Simulation summary

We ran r2SCAN+rVV10 on the reaction O-InMe2* + MeOH → O-InMe(OMe)* + CH4 (co-reactant's ligand exchange; following O-H* + InMe3 → O-InMe2* + CH4; the grafted In is bonded to one O and one OH of the surface) on α-cristobalite SiO2(101) at a hydroxyl coverage of 4.9 nm⁻² (one OH per silanol Si) (1.63 nm² cell) (remark: charges from the smooth valence density) and found that its q_Bader(reacting In) at the TS is 1.63 e and its q_Bader(reacting C) at the TS is -0.42 e.
We ran r2SCAN+rVV10 on the reaction NH3(g) + H* → NH2* + H2(g) (exchange with a surface group; the molecule's H atom bonds to the surface group's H atom, and the rest of the molecule stays on the surface) at a surface In atom on InN(0001) with adsorbed H (H on three top atoms in four, 1.30 nm² cell) (remark: the saddle covers only a later part of the step; the saddle may be that of another motion) and found that its net Bader charge of the reacting In atom at the saddle point is 1.57 e and its net Bader charge of the reacting N atom at the saddle point is -1.25 e.